Computed values

With r²SCAN on HSE06 geometries, we obtain for Sn-site Sc in cassiterite (tin dioxide) (charge 0, spin 1/2, about Cs symmetry, nucleus: O with 2 Sn at 2.03 to 2.05 Å and 1 Sc at 2.09 Å, 2.95 Å from the atom with the most spin, mean of 2 alike) (remark: in a test radical the isotropic part was over 25% off the all-electron value) an isotropic ¹⁷O hyperfine coupling a of -5.97 MHz and an axial ¹⁷O hyperfine coupling b (A∥ = a + 2b) of -7.11 MHz.
Calculations on the band of the wag of CH2 bonded to two C (mixed with the wag of CH2 bonded to C and N; bend of OH bonded to Si; the higher in wavenumber of 2 such; one mode per cell) at the reacting site after the step O-H* + SiMe3(NC4H8) → O-SiMe2(NC4H8)* + CH4 on α-cristobalite SiO$_{2}$(101) surface with 4.9 single silanol groups per nm² (1.6 nm² surface cell) with r²SCAN+rVV10 (remark: the product may have lower forms) yield a share of the named motion in the band of 51 %.
With rev-vdW-DF2 on r²SCAN+rVV10 geometries, we obtain for the reaction Si-O + H2S → Si-SH + H-O of one molecule with one Si-O bond in organosilicate glass (SiCOH) with one methyl group to three Si (modelled as Si30C10O55H30) (at one 1.63 Å bond picked for a low product, with the attacked Si bonded to 3 O and 1 C, and the leaving O to 2 Si at an angle of 151° to the bond) (remark: not checked against measurements; the glass is a bond-switching model) an energy of the molecule beside the bond before it reacts (relative to the free gas and the empty glass) of 0.09 eV.
With r²SCAN on r²SCAN+rVV10 geometries, we obtain for a surface W atom (bonded to 10 W, and to Cl and Ti of the adsorbate; 0.1 Å above the adsorbate-free surface's top heavy atom; one of 2 alike) beside the adsorbed product of the step TiCl3* → TiCl2* + Cl* (earlier: TiCl4 dissociates at its bond to Cl) on bare W(110) (coverage 0.88 per nm²) (remark: the product may have lower forms) a Bader charge of W (ground state) of 0.19 e and a Bader charge of W (with the core hole, counting its charge) of -0.41 e.
Calculations on SiH$_{2}$Cl$_{2}$ on GaN(10$\bar{1}$0) with OH on all top Ga sites and H on all top N sites, one per site (undissociated, 1.01 molecules/nm²) with HSE06-D3//r²SCAN+rVV10 (remark: not checked against measurements; at best metastable, as a reacted form is lower in r2SCAN+rVV10) yield an adsorption energy (negative if bound) of -0.92 eV.
With DFT (r2SCAN), we obtain for a freestanding [2$\bar{1}$$\bar{1}$0]-oriented nanowire, 1.08 nm in diameter, of niobium disilicide (NbSi$_{2}$) (space group P6$_{2}$22) (30-atom Nb$_{10}$Si$_{20}$ repeat unit) (remark: this method missed its lab check on elements' work functions; partly reconstructed from the ideal cut; magnetic here, unlike the bulk, perhaps spuriously) a work function of 4.36 eV.
Calculations on a Zn atom (bonded to 4 O; 3.18 Å from the defect) at interstitial H (charge +1; as a hydroxyl; nearest metals Zn at 2.4 Å, Zn at 2.5 Å, In at 2.7 Å, In at 2.7 Å and Zn at 3.0 Å) in amorphous ternary oxide containing indium and zinc in a mole ratio of 1 to 2 with DFT (r2SCAN) (remark: not checked against measurements; a learned potential made the glass; without the cell's charged background, about 0.2 eV higher per unit of positive charge; with the core hole its sign may differ) yield an initial-state Zn 1s binding-energy shift (relative to its element's mean in the defect-free film) of 0.02 eV and an initial-state Zn 1s binding-energy shift (relative to the same atom without the defect) of 0.05 eV.
Calculations on Ni-site Zr in trinickel silicide (Ni$_{3}$Si) (space group Pm$\bar{3}$m) (chemical potentials bounded by the elemental phases or spontaneous vacancy formation, competing compounds not considered) with RPBE on r²SCAN geometries (remark: not checked against measurements) yield a solution energy (Ni-rich, Zr from bulk Zr) of 0.77 eV and a solution energy (Si-rich, Zr from bulk Zr) of 0.20 eV.
Calculations on the homogeneous gas-phase protolytic reaction between BH$_{2}$CH$_{3}$ and H$_{2}$ producing BH$_{3}$ and CH$_{4}$ with ωB97X-D3(BJ) yield a B-C distance (reacting bond in the first reactant) of 1.56 Å, a B-C Mayer bond order (reacting bond in the first reactant) of 1.16, a Hirshfeld charge on the B in the first reactant of 0.18 e, a H-H distance (reacting bond in the second reactant) of 0.76 Å and a H-H Mayer bond order (reacting bond in the second reactant) of 1.00.
With hybrid DFT (HSE06), we obtain for Ca on Al's site next to Sc on Al's site in wurtzite AlN (space group P63mc) (charge 0, spin 1/2, about C1 symmetry, nucleus: Al with 4 N at 1.85 to 1.90 Å, 1.9 Å from the atom with the most spin) (remark: the isotropic part lacks core polarization) an isotropic ²⁷Al hyperfine coupling a of -28.6 MHz and an axial ²⁷Al hyperfine coupling b (A∥ = a + 2b) of 0.90 MHz.
Calculations on a Zn atom (bonded to 4 O; 3.90 Å from the defect) at an O vacancy holding one H (charge +1; as H on metal; the missing O was bonded to 1 Ga and 3 Zn; nearest metals Ga at 1.9 Å, Zn at 2.0 Å, Zn at 2.5 Å, Zn at 2.6 Å and Zn at 3.5 Å) in amorphous ternary oxide containing gallium and zinc in a mole ratio of 1 to 2 with DFT (r2SCAN) (remark: not checked against measurements; a learned potential made the glass; without the cell's charged background, about 0.2 eV higher per unit of positive charge; with the core hole its sign may differ) yield an initial-state Zn 1s binding-energy shift (relative to its element's mean in the defect-free film) of 0.10 eV and an initial-state Zn 1s binding-energy shift (relative to the same atom without the defect) of 0.05 eV.
Calculations on an added N atom (bonded to 1 N at 1.56 Å, 2 Al at 1.90 to 2.02 Å and 1 Zn at 2.15 Å; 1.1 Å into the amorphous Al2O3 from the interface) at an O vacancy with 2 N in place of 2 O beside it (charge +2; 0.6 Å into the amorphous Al2O3 from the interface) in a stack of amorphous InGaZnO$_{4}$ capped with amorphous Al$_{2}$O$_{3}$ with HSE06 ΔSCF (remark: atoms' shifts narrowly missed their lab check; one small model of the interface; includes a wider rearrangement of the stack; an unsure alignment; atoms move off their sites) yield a core-level N 1s binding energy (on a scale that puts the mean O 1s line of the amorphous Al2O3 at 531 eV, calibrated to one measured line of each element) of 398.05 eV.
With DFT (r2SCAN), we obtain for interstitial hydrogen near the interface between HfSiO$_{4}$ and Si(001) (3.7 Å into the Si from interface 1, the upper (001) face of Si against HfSiO4, bonded to 2 Si at charge +1, bonded to 1 Si at charge -1, Fermi level at the VBM of Si, against H2 molecules) (remark: one site in one model; not checked against measurements) a formation energy (charge 0) of 1.40 eV.
With DFT (r2SCAN), we obtain for oxygen interstitial close to the amorphous Al$_{2}$O$_{3}$/amorphous InGaZn$_{4}$O$_{7}$ interface (interface 1, depth 5.7 Å into a-InGaZn$_{4}$O$_{7}$, CN(Ga) = 1 and CN(Zn) = 2 for charge +1, CN(Ga) = 3 for charge -2) (remark: one site in one model; shallow levels aren't counted; includes a wider rearrangement of the stack; the defect moves or rebonds away from this site; its depth differs with its charge) a stable charge with the Fermi level at the VBM of amorphous InGaZn4O7 of 1 e and a stable charge with the Fermi level at the CBM of amorphous InGaZn4O7 of -2 e.
Calculations on O$_{2}$/SrO-terminated tetragonal SrTiO$_{3}$(001) (clean) (undissociated, 0.83 molecules/nm²) with RPBE-D3//r²SCAN+rVV10 (remark: not checked against measurements; the real surface's reconstruction is left out) yield an adsorption energy (negative if bound) of -0.18 eV.
With DD-RSH-CAM, we obtain for a K interstitial in rhombohedral aluminium fluoride (remark: a lower state may be missing; this method missed its lab check on levels) a zero phonon line (hole capture at charge 0) of 14.64 eV, a relaxation energy (hole capture at charge 0) of 3.81 eV, a mean phonon energy (hole capture at charge 0) of 51 meV, a lower bound on the Huang Rhys factor (hole capture at charge 0) of 74.7, a classical barrier to nonradiative capture (hole capture at charge 0) of 7.70 eV and an emission peak if radiative (hole capture at charge 0) of 10.83 eV.